Calculated properties

| compound | symmetry | system | theory | remark | result |
|---|---|---|---|---|---|
| ordered In0.25Ga0.75P | P-4m2, No. 115 | neutral antisite Ga on the In sublattice, 32-atom supercell, referenced to the pure elements | HSE06 | - | defect formation enthalpy ΔHf -0.43 eV |
| CsTlCu2Ti2Se6 | Pm | - | r2SCAN | - | computed energy band gap 0.30 eV |
| Al3BP3As | Pmm2, No. 25 | C on the As site, site fraction 1/4 | r2SCAN | - | lattice constant a 3.653 Å; b lattice parameter 7.412 Å; lattice constant c 5.288 Å; avg. dopant–NN distance (4 neighbors) 1.972 Å; volume change per atom -3.947 % |
| FeV3Hf2 | R-3m, No. 166 | neutral Hf vacancy defect, 24-atom supercell | r2SCAN | - | N(E) within ~0.4 eV of EF 1.151 states/eV per atom |
| ZnMg6CaO8 | P4/mmm, No. 123 | neutral Mg vacancy defect (site 1 of 3), 32-atom supercell | SCAN | doubtful: the moment doesn't fit the electron count, so bands are partly filled on this k-mesh | net magnetic moment of the simulation cell (spin only) 1.778 Bohr magnetons; maximum site-projected spin moment 0.235 Bohr magnetons |
| Sn3InAg | C2/m, No. 12 | - | OFR2 | doubtful: it includes the strain energy of another functional's geometry | enthalpy of formation 0.11 eV/atom |
| Nb3Au | P4/mmm | (110) surface, 11.9 Å film | WC | doubtful: it includes the strain energy of another functional's geometry | surface formation energy 2.09 J/m2 |
| VSb3Se8 | R-3m, No. 166 | two-dimensional structure, number of layers: 1 | r2SCAN | - | workfunction 5.60 eV |
| YTi2Al4 | I4/mmm | (100) surface, 3.4 Å film | BLYP | - | N(E) within ~0.2 eV of EF 1.538 states/eV per atom |
| LiCO2 | P21/c | neutral O vacancy (site 2 of 2), 32-atom cell | DD-PBE0 | doubtful | computed largest eigenvalue gap in the neighborhood of the Fermi level 5.502 eV |
| Sr2FePbO6 | P21/c | neutral Fe-on-Pb antisite, 40-atom cell | HSE06 | not the ground state | N(E) within ~0.4 eV of EF 0.047 states/eV per atom; DOS spin polarization near EF 89.34 %; net magnetic moment of the simulation cell (spin only) 20 Bohr magnetons; maximum site-projected spin moment 3.820 Bohr magnetons |
| TlY2RbS4 | P-6m2, No. 187 | - | HSE06 | - | enthalpy of formation -1.88 eV/atom |
| Sc6CN2(100) | C2/m, No. 12 | slab thickness = 13.7 Å | HSE06 | - | computed energy band gap 0.00 eV |
| CuYOSe(100) | P4/nmm, No. 129 | slab thickness = 9.6 Å | HISS | - | ionization potential 4.42 eV |
| PtTiSi2 | Pmn21, No. 31 | - | r2SCAN | - | volume 14.4 Å³ per atom |
| rhombohedral AlBiO3 | - | Cr on the Bi site, site fraction 1/8 | r2SCAN-L | - | net magnetic moment of the simulation cell (spin only) 3 Bohr magnetons; maximum site-projected spin moment 2.838 Bohr magnetons |